{"formula": "thallium mercury cadmium telluride (Tl2HgCd3Te5)", "sg": "Cm", "xc": "DD-RSH-CAM with spin-orbit coupling", "calculated E_gap [eV]": 1.2}
{"formula": "Ga2SbAs", "sg": "I-42d", "measured": "GaAs0.5Sb0.5 (alloy, F-43m): band gap = 0.81 eV", "xc": "HSE06", "calculated E_gap [eV]": 1.1}
{"formula": "ScFe2MnSm2Ba2O11", "sg": "P21", "xc": "r2SCAN", "remark": "4f levels left out", "calculated E_gap [eV]": 1.0}
{"formula": "hafnium nickel boride (Hf4NiB)", "sg": "P-6", "xc": "r2SCAN", "calculated E_gap [eV]": 0.0}
{"formula": "FeVS2Cl2", "sg": "Cc", "xc": "r²SCAN+D4", "calculated E_gap [eV]": 0.6}
{"formula": "LaMn3AlN4", "sg": "P-4", "xc": "r2SCAN", "calculated E_gap [eV]": 0.5}
{"formula": "Zn2SiO4", "sg": "Imma", "measured": "Zn2SiO4 (willemite, R-3): band gap = 5.4 eV", "xc": "HSE06", "calculated E_gap [eV]": 4.6}
{"formula": "magnesium aluminum selenide (MgAl2Se4)", "sg": "I-4", "xc": "HSE06", "calculated E_gap [eV]": 3.7}
{"formula": "HoAgO2", "sg": "R-3m", "xc": "HSE06", "remark": "4f levels left out", "calculated E_gap [eV]": 3.7}
{"formula": "Bi2SiS5", "sg": "P-1", "xc": "HSE06+D3", "calculated E_gap [eV]": 2.2}
{"formula": "Ba-Bi compound Ba5Bi3", "sg": "P63/mcm", "xc": "r²SCAN+rVV10", "calculated E_gap [eV]": 0.2}
{"formula": "Al2CuSbO6", "sg": "P63/mcm", "xc": "r²SCAN+rVV10", "calculated E_gap [eV]": 1.4}
{"formula": "magnesium tantalum nitride (Mg3Ta2N4)", "sg": "Cm", "xc": "r2SCAN", "calculated E_gap [eV]": 0.0}
{"formula": "MgHBO2", "sg": "C2", "xc": "HSE06", "calculated E_gap [eV]": 6.1}
{"formula": "sodium osmium antimonide (Na3Os2Sb5)", "sg": "P1", "xc": "r2SCAN", "calculated E_gap [eV]": 0.0}
{"formula": "NbO5P", "sg": "P-1", "xc": "r2SCAN", "calculated E_gap [eV]": 3.5}
{"formula": "nickel hafnium zirconium sulfide (Ni2HfZrS6)", "sg": "P312", "xc": "r²SCAN+rVV10", "calculated E_gap [eV]": 0.5}
{"formula": "As2O3", "sg": "R3m", "measured": "As2O3 (phase not stated): band gap = 4.0 eV", "xc": "HSE06+D3", "calculated E_gap [eV]": 4.5}
{"formula": "FeNiSmCaO6", "sg": "P21", "xc": "r²SCAN+U", "remark": "4f levels left out", "calculated E_gap [eV]": 0.1}
{"formula": "calcite-type GaBO3", "sg": "R-3c", "xc": "r2SCAN", "calculated E_gap [eV]": 5.0}
{"formula": "barium vanadium antimonide (BaV2Sb2)", "sg": "P-1", "xc": "r2SCAN", "calculated E_gap [eV]": 0.0}
{"formula": "Y3B2", "sg": "Pmma", "xc": "r2SCAN", "calculated E_gap [eV]": 0.0}
{"formula": "copper indium oxide (CuInO)", "sg": "P-3", "xc": "r2SCAN", "calculated E_gap [eV]": 0.0}
{"formula": "Hf3O7", "sg": "P21/m", "xc": "r²SCAN+rVV10", "calculated E_gap [eV]": 4.0}